DFT results

crystal & symmetry & system & theory & remark & result \\
\hline
aqueous cleavage of the Sn-O bond of Sn(OH)3-OGa(OH)2(H2O) (a cluster model of an oxide of In, Ga, Zn or Sn, such as IGZO or ITO) by F⁻ & - & 3 extra explicit H2O, [etchant] = 1 M, incoming ligand coordinates to the metal first & r2SCAN-D4/SMD//B3LYP-D4 & this method missed its lab check; includes the metal's uptake of water; the metal may hold too few waters; forms with a further bridge, which can be much lower, were left out & G(reactant complex) − G(separated reactants) at 25 °C -77.1 kJ/mol; Gibbs free energy of the first transition state (Sn-F bond formation and H transfer) relative to the separated reactants at 25 °C -42.5 kJ/mol; Gibbs energy with respect to the infinitely separated reactants of the intermediate with the bond intact and a new group other than water coordinated to the metal at 25 °C -95.7 kJ/mol; Gibbs free energy change ΔG on going from the separated reactants to the second TS (Sn–O scission) at 25 °C -49.0 kJ/mol; Gibbs energy ΔG of the post-reactive complex relative to the reactants at infinite separation (25 °C) -81.9 kJ/mol \\
W(110)/wz-GaN(0001)/W(110) heterostructure under short-circuit conditions & - & 8 cation planes thick, bcc W strained to fit the film, single domain & LDA on r2SCAN+rVV10 geometries & not checked against measurements; an interface reacted; a band edge is near the Fermi level in r2SCAN+rVV10, so carriers may spill into the film & E$_{⊥}$ in the film (normal to the film plane, negative if opposing P) 5.2 MV/cm \\
o-hafnium oxide & Pca2$_{1}$ & Ta$_\text{Hf}$ defect, M$_{tot}$ = 0 μ_B at q = +1, M$_{tot}$ = 1 μ_B at q = 0 & r2SCAN + one-dimensional multiphonon theory with HSE06 coupling & from an extrapolated curve; other routes probably dominate; near or past the s-wave limit, so it only shows fast capture; such values missed their lab check badly, and real capture can be far faster & electron capture cross section by direct multiphonon emission at room temperature for the defect in charge state +1 3.5e-14 cm² \\
Ta2Si & I4/mcm & Si vacancy & r²SCAN & this method missed its lab check on diffusion in compounds & effective energy of formation of the defect at 300 °C, stoichiometric crystal 2.72 eV \\
TiN(001)/amorphous Al$_{2}$O$_{3}$/TiN(001) with an excess of 5.2 O atoms nm⁻² & - & Al atom (bonded to 4 O at 1.76 to 1.87 Å; bonded to the added O; 3.2 Å into the amorphous Al2O3 from the electrode's outer plane) at interstitial O (2.1 Å into the amorphous Al2O3 from the electrode's outer plane) in a stack & PBEsol ΔSCF on r2SCAN geometries & atoms' shifts narrowly missed their lab check; one small model of the interface; the stack has a lower, rebuilt form; includes a wider rearrangement of the stack; atoms move off their sites; the oxide's binding energies are probably too high & Al 2p BE (vs. E$_{F}$, calibrated to one measured line) 74.61 eV \\
near-interface oxygen vacancy in a-HfO$_{2}$/a-In$_{3}$GaZn$_{2}$O$_{8}$ & - & layer: amorphous HfO$_{2}$, distance from interface 1: 2.0 Å, bonded atoms: 2 Hf + 1 Zn & HSE06 & one site in one model; one charge is only metastable; the carrier is trapped on other atoms nearby; not converged with the cell's size; a lower structure may be missing; this method missed its lab check; includes rebonding & vertical transition level relative to the a-In$_{3}$GaZn$_{2}$O$_{8}$ valence band maximum, q = +1 → +2 1.40 eV; energy gained by relaxing the defect in charge state +2 from the geometry of charge state +1 1.59 eV; 1D configuration coordinate offset ΔQ, charge states +2/+1 10.3 amu^½ Å \\
CNC(CH3)NC adsorbed on Co(0001) & - & - & r2SCAN+rVV10//rev-vdW-DF2 & the same calculation in rev-vdW-DF2 missed its lab check & formation energy taking CH$_{4}$(g), NH$_{3}$(g) and H$_{2}$(g) as reference states 6.35 eV \\
ditungsten carbide (W$_{2}$C) & P-31m & Co diffusing by the vacancy mechanism, on the W sublattice, in a pair with one W vacancy & PBEsol on r2SCAN geometries & - & transition-state cobalt magnetic moment 0.0 μB \\
In-Ga-O in the amorphous phase (In:Ga at. ratio 1:1) & - & 12 O atoms (those within 4 Å of the defect) at interstitial H (charge -1; as H on metal; nearest metals Ga at 1.7 Å, In at 2.0 Å, Ga at 3.3 Å, In at 3.3 Å and In at 3.4 Å) & r²SCAN & not checked against measurements; a learned potential made the glass; usually not the lowest form at this charge; without the cell's charged background, about 0.2 eV higher per unit of positive charge & average O 1s XPS binding-energy shift (initial-state approximation, referenced to the same atoms without the defect) -0.24 eV \\
ordinary-density a-SiO$_{2}$ constructed with a bond-switching algorithm & - & reaction Si-O + NH3 → Si-NH2 + H-O of one molecule with one Si-O bond, for one representative 1.62 Å Si–O bond, attacked Si coordinated by 4 O, leaving O by 2 Si, Si–O–Si angle 157° & PBE0-D3(BJ) on r2SCAN+rVV10 geometries & barely checked against measurements; the glass is a bond-switching model; probably about 0.2 eV too low, to judge by coupled cluster on molecules & transition state energy E$_{TS}$ (referenced to the free gas and pristine glass) 1.99 eV; activation barrier ΔE‡ referenced to the molecule's most stable precursor state at the bond 2.18 eV \\
the gas-phase ion-pair formation e⁻ + MoI2 → MoI⁺ + I⁻ + e⁻ & - & - & r2SCAN-D4//ωB97X-D3(BJ) & not checked against measurements & thermochemical reaction threshold ΔE(0 K) 7.45 eV \\
bare ruthenium(0001) & - & reaction [C4H9S]* + Ru(EtCp)2 → EtCp* + [C4H9S]Ru(EtCp) (Ru(EtCp)2 = bis(ethylcyclopentadienyl)ruthenium) at a full inhibitor layer of butanethiol (bound by BuSH → C4H9S* + ½ H2; 5.7 per nm²), 10 Pa gas pressure, 1.57 nm² cell & transition-state theory on r2SCAN+rVV10 & not checked against measurements; from a constrained structure, not a true saddle; the final products' energy is unknown; with estimated vibrations & log10 of net reaction events per site per second at 150 °C, disregarding competing reactions -92.6; log10 of net reaction events per site per second at 250 °C, disregarding competing reactions -75.2; log10 of net reaction events per site per second at 350 °C, disregarding competing reactions -63.4 \\